formula; symmetry; case; method; result
BaPbSn2O6; No. 44; temperature: 300, carriers: electrons, doping: 19; r2SCAN; "polar phonon's effective energy 40 meV; longitudinal modulus, as AMSET was given it 259 GPa"
InTiTaO6; No. 102; temperature: 300, bands: hse06, carriers: holes, doping: 19; phonons at Γ and the response to a field (r²SCAN); polar phonon's effective energy 81 meV